Computed values

According to harmonic transition-state theory on RPBE//rev-vdW-DF2, the reaction Mo((CH3)3CN)2(N(CH3)2)2* → Mo((CH3)3CN)(N(CH3)2)2* + (CH3)3CN* on Mo(110) precovered with 1.7 N(CH3)2 per nm² (surface cell area 1.75 nm²) (remark: may be too fast, as any rise to the separated fragments isn't counted) has a log10 of the reaction probability per collision from the gas (300 °C, if the layer doesn't block it) of -19.0.

At the harmonic transition-state theory on optB88-vdW//rev-vdW-DF2 level, the reaction Ir(MeCp)(cod)* → Ir(cyclo[CCH2CH2CHCHCH2CH2CH])(MeCp)* + H* on Ir(111) precovered with 0.6 (MeCp) per nm² (1.61 nm² cell, cod: 1,5-cyclooctadiene) (remark: the same calculation in rev-vdW-DF2 missed its lab check on clean surfaces' barriers; any barrier to entering the layer is left out; may be too fast, as any rise to the separated fragments isn't counted) shows a log10 of the reaction probability per collision from the gas (300 °C, if the layer doesn't block it) of -0.5.

At the harmonic transition-state theory on r2SCAN+rVV10//rev-vdW-DF2 level, the reaction HF* → F* + H* on Si-terminated tetragonal MoSi2(112) precovered with 14.5 F per nm² (surface cell area 1.24 nm²) (remark: the same calculation in rev-vdW-DF2 missed its lab check on clean surfaces' barriers; the layer has a lower arrangement that the search missed; the surface itself rearranges; the layer rearranges into a higher form than its reference, and a lower one may exist; may include a further rebuilding of the surface) shows a log10 of the reaction probability per collision from the gas (300 °C, if the layer doesn't block it) of -6.8.

According to harmonic transition-state theory on RPBE//rev-vdW-DF2, the reaction Ru(EtCp)(dmpd)* → Ru(dmpd)* + (EtCp)* on Ru(0001) precovered with 5.0 H per nm² (1.59 nm² cell, dmpd: 2,4-dimethylpentadienyl) (remark: the search may have missed a lower arrangement of the layer; any barrier to entering the layer is left out; DFT didn't follow the whole path; the saddle is mainly another motion than the bond's breaking; may be too fast, as any rise to the separated fragments isn't counted) has a log10 of the reaction probability per collision from the gas (300 °C, if the layer doesn't block it) of -21.8.

According to harmonic transition-state theory on r2SCAN+rVV10//rev-vdW-DF2, the reaction Rh(cod)(Cp)* → Rh(cyclo[CH2CH2CHCHCH2CHCHCH])(Cp)* + H* on Rh(111) precovered with 5.1 O per nm² (1.57 nm² cell, cod: 1,5-cyclooctadiene) (remark: the same calculation in rev-vdW-DF2 missed its lab check on clean surfaces' barriers; any barrier to entering the layer is left out; the slab's lower magnetic state isn't used; may be too fast, as any rise to the separated fragments isn't counted) has a log10 of the reaction probability per collision from the gas (300 °C, if the layer doesn't block it) of 0.0.